Computed values

We ran DD-PBE0 on HSE06 geometries on a vacancy of O next to interstitial H in monoclinic HfO2 in P21/c (charge -2, spin 1/2, on the O site with 4 Hf at a mean 2.20 Å, about C1 symmetry, nucleus: Hf with 6 O at 2.06 to 2.26 Å, 3.38 Å from the atom with the most spin) (remark: hardly checked against measurements for such a metal; the orbital term is left out, and may be large; the isotropic part lacks core polarization) and found that its isotropic ¹⁷⁷Hf hyperfine coupling a is 82.9 MHz and its axial ¹⁷⁷Hf hyperfine coupling b (A∥ = a + 2b) is 6.66 MHz.